{"formula": "InGaZnO₄ in a low-density amorphous state at 5.24 g/cm³", "case": "O atom (bonded to 2 In and 1 Zn; 2.98 Å from the defect) at interstitial H (charge +1; as a hydroxyl; nearest metals Zn at 2.4 Å, Zn at 2.4 Å, In at 2.7 Å, In at 2.7 Å and In at 2.7 Å)", "xc": "r2SCAN", "remark": "such values missed their lab check; a learned potential made the glass", "quadrupole coupling C_Q of ¹⁷O [MHz]": 5.16, "field-gradient asymmetry η": 0.40}
{"formula": "amorphous In-Ga-Zn oxide (In:Ga:Zn = 3:1:1)", "case": "O atom (bonded to 2 In and 1 Zn; 3.64 Å from the defect) at interstitial H (charge +1; as a hydroxyl; nearest metals In at 2.6 Å, In at 2.7 Å, Zn at 2.9 Å, In at 2.9 Å and In at 3.1 Å)", "xc": "r2SCAN", "remark": "such values missed their lab check; a learned potential made the glass", "quadrupole coupling C_Q of ¹⁷O [MHz]": 4.71, "field-gradient asymmetry η": 0.72}
{"formula": "amorphous In-Ga-Zn oxide (In:Ga:Zn = 1:2:1)", "case": "O atom (bonded to 1 In and 3 Ga at 1.91 to 2.58 Å), defect-free, quenched sample 3", "xc": "r²SCAN with semicore states", "remark": "such values missed their lab check; a learned potential made the glass", "quadrupole coupling C_Q of ¹⁷O [MHz]": 4.77}
{"formula": "amorphous In-Ga-Zn oxide (In:Ga:Zn = 4:1:1)", "case": "O atom (bonded to 2 In, 1 Ga and 1 Zn; 3.66 Å from the defect) at interstitial H (charge -1; as a hydroxyl; nearest metals Ga at 2.5 Å, In at 2.6 Å, In at 2.7 Å, Ga at 2.8 Å and In at 3.1 Å)", "xc": "HSE06 on r²SCAN geometries", "remark": "such values missed their lab check; a learned potential made the glass; metals trap two of the electrons, and in HSE06 such forms are almost never as stable as charge +1; includes a lasting rearrangement of the glass", "quadrupole coupling C_Q of ¹⁷O [MHz]": 3.15}